* ScLaCN<sub>2</sub>O<sub>2</sub> (space group P3m1): DFT (PBEsol) ΔH<sub>f</sub> -2.09 eV atom⁻¹